{"compound": "gaseous Ru(CO)(tBu-dad)", "system": "name: carbonyl(1,4-di-tert-butyl-1,4-diazabutadiene)ruthenium", "method": "PBE0-D3(BJ)//ωB97X-D3(BJ)", "remark": "a ground state's spin is unsure", "ΔE(singlet → triplet) excluding zero-point energy [eV]": 0.17}
{"compound": "gaseous Co(EtCp)(OH)⁺", "system": "singlet, cation of: (ethylcyclopentadienyl)(hydroxo)cobalt", "method": "PBE0-D3(BJ)//ωB97X-D3(BJ)", "remark": "the triplet is spin-contaminated, so the true gap may differ much; a ground state's spin is unsure", "ΔE(singlet → triplet) excluding zero-point energy [eV]": 0.10}